(110)-oriented tetragonal Nb$_{5}$Ta$_{2}$ surface (space group I4/mmm, No. 139), slab thickness = 4.6 Å
functional: HSE06 hybrid DFT
computed band gap: 0.00 eV